Computed values

Task: estimate the HSE06 hybrid DFT result for Zr4Al3 (space group P6/mmm) (remark: not checked against measurements).
Answer: specific Sharvin conductance, (0001) plane 0.464 ×10¹⁵ S/m², specific Sharvin conductance, (10-10) plane 0.284 ×10¹⁵ S/m², specific Sharvin conductance, (11-20) plane 0.282 ×10¹⁵ S/m², specific Sharvin conductance, (10-11) plane 0.432 ×10¹⁵ S/m² and orientation-averaged ballistic conductance per unit area 0.388 ×10¹⁵ S/m²